{"formula": "C10H8Cl2AgI2N2", "sg": "P-1, No. 2", "case": "under biaxial strain of -3.6% in the (001) plane", "xc": "DFT-LDA", "DOS within ~0.4 eV of EF [states/eV per atom]": 0.112}
{"formula": "Al4Cu3Ir", "sg": "Cmmm, No. 65", "xc": "MACE-MPA-0 (machine-learned potential)", "enthalpy of formation [eV atom⁻¹]": -0.39}
{"formula": "Co2ZrSiGe", "sg": "I4mm, No. 107", "xc": "r²SCAN", "density [g/cc]": 7.447, "mean nearest-neighbor separation [Å]": 2.381, "lattice constant a [Å]": 3.754, "unit-cell edge length c [Å]": 29.41, "average distance from the Co site to its 4 nearest neighbors [Å]": 2.256}
{"formula": "CdHg4S3Se2", "sg": "R3m, No. 160", "xc": "vdW-DF", "DOS within ~0.2 eV of EF [states/eV per atom]": 0.384}
{"formula": "AgSn2Se3", "sg": "Immm", "case": "+2% biaxial strain in the (001) plane, other dimensions held", "xc": "r²SCAN", "DOS within ~0.2 eV of EF [states/eV per atom]": 0.360, "strain energy per atom [meV atom⁻¹]": 8.147, "mean in-plane normal stress in the tension-positive convention [GPa]": 2.591}
{"formula": "AlAgY", "sg": "Imm2, No. 44", "xc": "DFT-LDA", "remark": "doubtful: it includes the strain energy of another functional's geometry", "enthalpy of formation [eV atom⁻¹]": -0.50}
{"formula": "Zr5Rh4Co", "sg": "P4/mmm", "xc": "GGA-PBEsol", "DOS within ~0.2 eV of EF [states/eV per atom]": 0.960}
{"formula": "PbCdSeTe", "sg": "P4/nmm, No. 129", "xc": "r²SCAN", "hole conductivity effective mass (directional harmonic mean) [mₑ]": 0.241}
{"formula": "Co2ZrGe3", "sg": "I4/mmm, No. 139", "case": "under biaxial strain of -3% in the (001) plane", "xc": "r²SCAN", "lattice constant a [Å]": 3.798, "unit-cell edge length c [Å]": 24.31, "density [g/cc]": 8.087, "mean nearest-neighbor separation [Å]": 2.372, "min. Co–1NN distance [Å]": 2.259, "distance from Co to its farthest first-shell neighbor [Å]": 2.326}
{"formula": "Ni5Co4FeMn2", "sg": "Pmm2, No. 25", "case": "under biaxial strain of +1.5% in the (001) plane", "xc": "MEAM (force field)", "atomic volume [Å3/atom]": 11.4}
{"formula": "In2TlCsICl3", "sg": "Pm, No. 6", "xc": "HSE12", "computed band gap [eV]": 3.17}
{"formula": "Zn4Cd3HgTe8", "sg": "R3m, No. 160", "case": "+1.2% shear deformation between [0001] and [1-100]", "xc": "GGA-PBEsol", "electron band mass [mₑ]": 0.05}